Calculated properties

## clean (0001) surface of ruthenium in comparison with amorphous SiO2 bearing 4.1 OH per square nanometer, initial uptake of (2,4-dimethylpentadienyl)(ethylcyclopentadienyl)ruthenium after the inhibitor butanal (100 Pa; a layer with a one-molecule gap in each cell wherever it stays), precursor at 10 Pa
transition-state theory on r²SCAN+rVV10 (no better than guessing on published processes) results
remark: this method missed its lab check on sticking probabilities; first steps on ideal surfaces, not a film's selectivity; one patch of a glass that a learned potential made; the slab has a lower form; this approach missed its lab check on selectivity; uptake on Ru(0001) may be too high; uptake on SiO2 is rough
lg of the substrate-to-substrate uptake rate ratio, Ru(0001) divided by SiO2, T = 250 °C: 5.2
lg of the substrate-to-substrate uptake rate ratio, Ru(0001) divided by SiO2, T = 350 °C: 3.4